Within DFT-PBEsol, AgSnBi (P4/nmm, no. 129) is found to have a DOS within ~0.4 eV of E<sub>F</sub> of 0.507 states/eV per atom. KMoOsO<sub>6</sub> (P312, no. 149) was studied in N12, where its DOS within ~0.4 eV of E<sub>F</sub> equals 0.370 states/eV per atom, its spin polarization around the Fermi energy equals 17.66 % and its maximum site-projected spin moment equals 1.563 μ_B. Within vdW-DF2, Ru<sub>2</sub>MoAl<sub>7</sub>Co (Cm, no. 8) is found to have a DOS within ~0.4 eV of E<sub>F</sub> of 0.528 states/eV per atom, a spin polarization around the Fermi energy of -30.87 % and a maximum site-projected spin moment of 1.173 μ_B. Mg<sub>2</sub>HfZrRh<sub>2</sub>Ga<sub>2</sub> (P-4m2, no. 115) (P-4m2 order with 33% unlike pairs) was studied in DFT-PBEsol, where its DOS within ~0.4 eV of E<sub>F</sub> equals 0.417 states/eV per atom. MgCu<sub>5</sub>S<sub>5</sub>Se (P3m1, no. 156) was studied in DFT-r2SCAN, where its DOS within ~0.4 eV of E<sub>F</sub> equals 0.669 states/eV per atom. Cu2ZnPbS4 (Ama2) was studied in DFT-HSE06, where its DOS within ~0.4 eV of E<sub>F</sub> equals 0.283 states/eV per atom. Within DFT-PBEsol, ZrB12 (Fm-3m) (+2.4% biaxial strain in the (111) plane) is found to have a DOS within ~0.4 eV of E<sub>F</sub> of 0.104 states/eV per atom, a strain energy per atom of 16.80 meV per atom and a mean in-plane normal stress in the tension-positive convention of 13.96 GPa. Ag2NiGeSe4 (I-4) (spins alternating (110) planes) was studied in DFT-r2SCAN, where its DOS within ~0.4 eV of E<sub>F</sub> equals 0.416 states/eV per atom and its maximum site-projected spin moment equals 1.043 μ_B. Nb3Mo2Ru (Cmmm) (+1.5% biaxial strain in the (001) plane) was studied in r2SCAN-L, where its DOS within ~0.4 eV of E<sub>F</sub> equals 0.601 states/eV per atom. Zr3IrCoNiAl3 (P-62m) was studied in vdW-DF-C09, where its DOS within ~0.4 eV of E<sub>F</sub> equals 0.529 states/eV per atom. Within r2SCAN+D3(BJ)-ATM, YRu<sub>3</sub>AlSn (P6<sub>3</sub>/mmc, no. 194) (+1.2% biaxial strain in the (0001) plane) is found to have a DOS within ~0.4 eV of E<sub>F</sub> of 1.021 states/eV per atom, a strain energy per atom of 4.184 meV per atom and a mean in-plane normal stress in the tension-positive convention of 3.047 GPa. Within DFT-HSE06, Hf4GaO8 (F-43m) (-1.5% biaxial strain in the (001) plane) (remark: doubtful: the cells may be in different spin or electronic states, so their differences needn't come from the stated change) is found to have a DOS within ~0.4 eV of E<sub>F</sub> of 0.175 states/eV per atom, a strain energy per atom of 1.841 meV per atom and a mean in-plane normal stress in the tension-positive convention of -0.792 GPa.